Computed values

When hexagonal tantalum diboride is calculated with r²SCAN, the shear-wave speed is 4.08 km s⁻¹ and the Debye characteristic temperature is 642 K. Experimentally, it has a Debye temperature of 452 K (calorimetric, low-temperature heat capacity).
We ran r²SCAN on marcasite-type FeSe2 [Pnnm] and found that its shear-wave speed is 3.77 km s⁻¹ and its Debye characteristic temperature is 484 K. Experimentally, it has a Debye temperature of 366 K (calorimetric, near 0 K, from T^3 law).